α-cristobalite SiO2(101) surface with 2.4 OSi(CH3)3 and 2.4 OH groups per nm², C atom (in a molecule with no bond to the surface; bonded to N and 2 C; C-N 1.37 Å, C-C 1.40 to 1.41 Å) of intact adsorbed benzotriazole, coverage 0.61 per nm² by HSE06 ΔSCF on r2SCAN+rVV10 geometries (remark: not checked against measurements; one of several forms of this termination) -> core-level C 1s binding-energy shift (relative to C bonded to N and 2 C in gaseous benzotriazole, 1.38, 1.40 and 1.41 Å from its heavy neighbours) -0.66 eV